compound	symmetry	system	theory	result
(103)-oriented Na3Sr2TaO6 surface	#70	-	RPBE	adsorption energy of CO by RPBE -0.93 eV; adsorption energy of H2O by RPBE -0.63 eV; adsorption energy of CO less that of H2O by RPBE -0.30 eV
(100)-oriented Y4Pa3Bi7 surface	#12	slab: large	RPBE	adsorption energy of CO by RPBE -0.53 eV
(001)-oriented Ir4GaAl3 surface	#123	-	RPBE	adsorption energy of CO by RPBE -0.67 eV
(111)-oriented NbZn2Ga surface	#123	-	RPBE	adsorption energy of CO by RPBE -1.85 eV
Ti2TaGa2C2	P-3m1	(0001) surface, slab: large	RPBE	adsorption energy of CO by RPBE -0.11 eV
(0001)-oriented ScNiB3 surface	#166	-	RPBE	adsorption energy of CO by RPBE -1.22 eV
(110)-oriented Dy2Ir3Ga9 surface	#63	-	RPBE	adsorption energy of CO by RPBE -1.17 eV; adsorption energy of COOH by RPBE -0.74 eV; adsorption energy of CO less that of COOH by RPBE -0.43 eV
(010)-oriented TiMoB2 surface	#38	-	RPBE	adsorption energy of CO by RPBE -2.69 eV
In3Te2	P-3m1	(0001) surface	RPBE	adsorption energy of CO by RPBE -0.01 eV; adsorption energy of COOH by RPBE 0.88 eV; adsorption energy of CO less that of COOH by RPBE -0.89 eV
(112)-oriented CaPdAs surface	#109	-	RPBE	adsorption energy of CO by RPBE -0.97 eV